Calculations on Bi substituting for Sn in Mg3RuPd2Sn3 (P-62m) (1 in 9) with r2SCAN yield a DOS near EF (about ±0.4 eV) of 0.382 states/eV per atom.
With HSEsol, we obtain for V substituting for W (site 1 of 5) in TaW5Mo (Fmm2) (20% V) a DOS near EF (about ±0.4 eV) of 0.422 states/eV per atom.
With r2SCAN, we obtain for monoclinic Ag2Au2Sn (Cm) a DOS near EF (about ±0.4 eV) of 0.273 states/eV per atom, a GH of 10.99 GPa, a VRH-averaged elastic modulus E of 31.71 GPa, a mixing enthalpy with respect to I4/m Ag4Sn and I4/m Au4Sn of -47.20 meV/atom, a VRH Poisson's ratio of 0.443 and a polycrystalline longitudinal elastic wave velocity vl of 2.872 km s⁻¹.
Calculations on Cl at the Br position (Cl_{Br}) in orthorhombic SrCoO2Br (Cmcm) (1 of 6 replaced) with PBEsol yield a DOS near EF (about ±0.4 eV) of 0.471 states/eV per atom, a spin polarization P close to the Fermi level of -97.69 %, a net spin magnetization integrated over the cell of 12 Bohr magnetons and a largest atomic spin magnetic moment of 1.562 Bohr magnetons.
Calculations on In at the Ga position (In_{Ga}) in trigonal Mg3Ru3Ga2B (P31m) (1 of 6 replaced) with HSE06 yield a DOS near EF (about ±0.4 eV) of 0.339 states/eV per atom.
Calculations on tetragonal TaCo8 (I4/mmm) with r2SCAN yield a DOS near EF (about ±0.4 eV) of 0.942 states/eV per atom, a spin polarization P close to the Fermi level of -61.22 % and a largest atomic spin magnetic moment of 1.693 Bohr magnetons.
With HISS, we obtain for Li at the Zn position (Li_{Zn}) (site 1 of 2) in tetragonal Ti12AgZn3 (P4/mmm) (1 of 6 replaced) a DOS near EF (about ±0.4 eV) of 0.833 states/eV per atom.
With HSE06, we obtain for a neutral Nb-on-Zr antisite in ZrNb2N3 (P-6m2) (48-atom cell) a DOS near EF (about ±0.4 eV) of 0.236 states/eV per atom.
Calculations on Cd at the Sn position (Cd_{Sn}) (site 3 of 3) in monoclinic Sr2MgPt2Sn3 (Cm) (1 of 12 replaced) with r2SCAN yield a DOS near EF (about ±0.4 eV) of 0.389 states/eV per atom.
With TASK, we obtain for tetragonal Ca2Ir3ZnGa4 (P-4m2) a DOS near EF (about ±0.4 eV) of 0.394 states/eV per atom.
Calculations on Lu at the Y position (Lu_{Y}) in tetragonal YIr2GaSi (P4/nmm) (1 of 8 replaced) with HSE06 yield a DOS near EF (about ±0.4 eV) of 0.327 states/eV per atom.
With PBEsol, we obtain for orthorhombic ordered Mg0.25Zn0.75La (Pmmm) a DOS near EF (about ±0.4 eV) of 0.956 states/eV per atom.
With r2SCAN, we obtain for Nb at the Ta position (Nb_{Ta}) in CrB-type TaB (12.5% Nb-doped) a DOS near EF (about ±0.4 eV) of 0.202 states/eV per atom.
Calculations on hexagonal CaCuSb (P6_3/mmc) with HSE06 yield a DOS near EF (about ±0.4 eV) of 0.050 states/eV per atom.
With r2SCAN, we obtain for a neutral Al vacancy in Co7Al (Fm-3m) (32-atom cell) a DOS near EF (about ±0.4 eV) of 0.815 states/eV per atom, a spin polarization P close to the Fermi level of -64.37 %, a net spin magnetization integrated over the cell of 48.27 Bohr magnetons and a largest atomic spin magnetic moment of 1.926 Bohr magnetons.
Calculations on a neutral missing Cl atom (V_{Cl}) in tetragonal TmBi2O4Cl (P4/mmm) (32 atoms/cell) with r2SCAN (remark: doubtful: the cells may be in different spin or electronic states, so their differences needn't come from the stated change) yield a DOS near EF (about ±0.4 eV) of 0.317 states/eV per atom, a spin polarization P close to the Fermi level of -91.69 %, a net spin magnetization integrated over the cell of 7.355 Bohr magnetons and a largest atomic spin magnetic moment of 1.824 Bohr magnetons.
With LDA, we obtain for rhombohedral ordered ScTe0.5Se0.5 (R3m) a DOS near EF (about ±0.4 eV) of 0.479 states/eV per atom.
With r2SCAN, we obtain for Ni at the Mn position (Ni_{Mn}) in orthorhombic Mn2CoB2 (Cmmm) (8.33% Ni-doped) a DOS near EF (about ±0.4 eV) of 0.440 states/eV per atom, a spin polarization P close to the Fermi level of -3.21 %, a net spin magnetization integrated over the cell of 35.21 Bohr magnetons and a largest atomic spin magnetic moment of 2.624 Bohr magnetons.
Calculations on tetragonal Sc3Ir2Sn (P4/mmm) with PBEsol yield a DOS near EF (about ±0.4 eV) of 0.472 states/eV per atom.
Calculations on ZrNi2Al5 (I4/mmm) with MS0 yield a DOS near EF (about ±0.4 eV) of 0.306 states/eV per atom.
With PBEsol, we obtain for Fe at the Ga position (Fe_{Ga}) in MAX-phase Ti2GaC (1 of 8 replaced) a DOS near EF (about ±0.4 eV) of 0.521 states/eV per atom, a spin polarization P close to the Fermi level of -6.02 % and a largest atomic spin magnetic moment of 2.438 Bohr magnetons.
Calculations on a neutral missing In atom (V_{In}) in orthorhombic IrCuIn4 (Fmmm) (24 atoms/cell) with r2SCAN yield a DOS near EF (about ±0.4 eV) of 0.423 states/eV per atom.
As measured, LaVO3 (phase not stated) has an ordered moment of 1.3 μB (for V, C-type antiferromagnetic phase, approximate). With WC, we obtain for rhombohedral LaVO3 (R-3c) (remark: not the ground state) a DOS near EF (about ±0.4 eV) of 0.470 states/eV per atom, a spin polarization P close to the Fermi level of 91.29 % and a largest atomic spin magnetic moment of 1.709 Bohr magnetons.
With r2SCAN, we obtain for a substitutional Cu atom (Cu_{W}) (12-fold site) in cubic W (Pm-3n) (1 of 32 replaced) a DOS near EF (about ±0.4 eV) of 0.425 states/eV per atom.
With PBEsol, we obtain for neutral In on the Ag site (In_{Ag}) in hexagonal AgIn (P6/mmm) (36 atoms/cell) a DOS near EF (about ±0.4 eV) of 0.334 states/eV per atom.
Calculations on monoclinic SnWSe4 (P2/m) with LDA+SOC yield a DOS near EF (about ±0.4 eV) of 0.476 states/eV per atom.
With OFR2, we obtain for triclinic Hf5Ta2C7 (P-1) a DOS near EF (about ±0.4 eV) of 0.205 states/eV per atom.
Calculations on NiAuSn4 (P4/mmm) with HSE06 yield a DOS near EF (about ±0.4 eV) of 0.372 states/eV per atom.
With LDA, we obtain for Li at the Au position (Li_{Au}) (9-fold site) in orthorhombic Sr3Mg4Au4 (Immm) (1 of 12 replaced) a DOS near EF (about ±0.4 eV) of 0.500 states/eV per atom.
Calculations on Bi at the Sb position (Bi_{Sb}) in rhombohedral NiSnSb (R-3m) (1 of 8 replaced) with r2SCAN yield a DOS near EF (about ±0.4 eV) of 0.473 states/eV per atom.
With r2SCAN, we obtain for Ba2SrSn2Sb4 (C2/m) a DOS near EF (about ±0.4 eV) of 0.261 states/eV per atom.
Calculations on Au at the Pt position (Au_{Pt}) in L12 CrPt3 (Pm-3m) (1 of 24 replaced) with r2SCAN+rVV10 yield a DOS near EF (about ±0.4 eV) of 1.061 states/eV per atom, a spin polarization P close to the Fermi level of 51.35 %, a net spin magnetization integrated over the cell of 23.5 Bohr magnetons and a largest atomic spin magnetic moment of 3.157 Bohr magnetons.